At the a learned potential, on a structure that it relaxed and DFT didn't level, cubic MnNb3N3 (manganese niobium nitride) [Pm-3m, No. 221] (partner: MgO(001)) shows a work of adhesion to MgO(001) by a learned potential, on a structure that it relaxed and DFT didn't of 2.03 J/m² and a wetting ratio with MgO(001) by a learned potential, on a structure that it relaxed and DFT didn't of 0.56.